KTe₂O₆ [No. 12] was studied in DFT (r2SCAN), where its ρ_calc equals 4.97 g/cm³, its energy relative to competing phases equals -36 meV per atom and its E_coh per atom equals 3.76 eV atom⁻¹.
Within Boltzmann equation in r2SCAN+U, copper(III) oxide (Cu₂O₃) [No. 167] (remark: without scattering by spins) is found to have a ratio of the largest to the smallest principal lattice thermal conductivity at 300 K in r2SCAN with a Hubbard U correction of 1.2, a lattice thermal conductivity along the least conductive direction at 300 K (r2SCAN+U) of 30.66 W/(m·K) and a r2SCAN+U BTE lattice thermal conductivity κ_lat at 300 K, averaged over x, y and z of 32.20 W/(m·K).
Pb₈NaRbCs₆ [No. 205] was studied in r2SCAN+rVV10, where its cell volume per atom equals 48.1 Å³ per atom.
RuNi₂Zr₂GdSb₃ [No. 156] (temperature: 300, mass of: Gd, mass: 91.2) was studied in Boltzmann equation in r2SCAN, with Gd's mass set to 91.2, where its r²SCAN BTE mode-averaged phonon linewidth normalized by frequency at 300 K with mass substitution on one element equals 0.60 %, its wave-like tunneling fraction of the lattice thermal conductivity at 300 K from the Boltzmann transport equation in r2SCAN with the mass of one element altered equals 2.03 %, its Γ_4ph/Γ_total of heat-carrying phonons at 300 K (r2SCAN, BTE, mass of one element changed) equals 6.6 % and its κ-weighted median phonon MFP at 300 K with mass substitution on one element (Boltzmann transport, r2SCAN meta-GGA) equals 30.0 nm.